At the rev-vdW-DF2 level, a two-dimensional structure of orthorhombic GeTe (P212121) (2-layer slab) shows an ionization energy of 4.89 eV.

At the TASK level, the monoclinic strontium yttrium silver selenide SrYAgSe3 (100) surface (P21/m) (film 8.0 angstroms in thickness) shows an ionization energy of 5.64 eV.

According to HSE, the (110) surface of Rb2Ni3S4 (Fmmm) (5.0 Å film) has an ionization energy of 3.23 eV.

According to GGA-PBEsol, the orthorhombic SrYAgSSe2 (110) surface (Cmcm) (film 11.8 angstroms in thickness) has an ionization energy of 5.03 eV.